According to r²SCAN, the (010) surface of Au4Sn2Bi3 in C2/m (4.2 Å film) has a workfunction of 4.48 eV.
According to r2SCAN+rVV10, the In$_{5}$Ti$_{2}$(100) surface in P4/mbm (14.9 Å thick film) has a workfunction of 3.95 eV.
According to PBEsol+SOC, the L12 InPt$_{3}$(111) surface (11.5 Å thick film) has a workfunction of 5.03 eV.
According to HSE06, the (100) surface of TiIrAu in C2/m (13.1 Å film) has a workfunction of 4.68 eV.
According to HISS, the (100) surface of WP2 in Cmc21 (4.7 Å film) has a workfunction of 4.62 eV.
According to PBEsol, neutral Vac$_{Sb}$ (site 1 of 2) in a sheet of Sb$_{3}$Se$_{4}$ (supercell size: 28 atoms) (remark: doubtful) has a workfunction of 5.25 eV.
At the rVV10 level, a sheet of ZrNb2Te6 in C2/m (1 layer) shows a workfunction of 4.82 eV.
At the r²SCAN level, the InSrP(100) surface in P4/nmm (10.7 Å thick film) shows a workfunction of 3.59 eV.